At the hybrid DFT (HSE06) level, Ga$_5$AlN$_4$Sb$_2$ (space group P3m1, #156) shows a theoretical band gap E$_g$ of 0.00 eV.
According to hybrid DFT (HSE06), Sn$_6$Ge$_7$Pb$_3$ (space group Pm, #6) (at 1 GPa) has a theoretical band gap E$_g$ of 0.00 eV.
According to hybrid DFT (HSE06), Ti$_2$FeN (space group P6$_3$/mmc, #194) has a theoretical band gap E$_g$ of 0.00 eV.
At the DFT (LDA) level, MgHfN2 (space group P3m1) (-1% biaxial strain in the (11-20) plane) shows a theoretical band gap E$_g$ of 2.31 eV.